compound & theory & Ti-H bond length in the first product (bond formed by the reaction) [Å] & Mayer bond order of the new Ti-H bond in the first product & Hirshfeld charge q(Ti) in the first product [e] & r_Si–Cl (new bond in product 2) [Å] & Mayer bond order of the new Si-Cl bond in the second product & Hirshfeld net atomic charge on the silicon atom at the site of reaction in the second product [e] \\
\hline
gas-phase ligand exchange Ti(N(CH3)2)2Cl2 + Si2H6 → TiH(N(CH3)2)2Cl + SiH3SiH2Cl & ωB97X-D3(BJ) & 1.70 & 0.93 & 0.43 & 2.06 & 1.11 & 0.25 \\